DFT results

Ta2Ti2Ir3Rh (Fmmm, No. 69), on the lattice of Ta2Mn2Ir3Rh by HLE17 => average DOS within approximately ±0.2 eV of the Fermi level 1.098 states/eV per atom
BeZnGe2As4 (I-4, No. 82), +0.5% uniaxial strain along [110] by WC => calculated minimum direct band gap 0.699 eV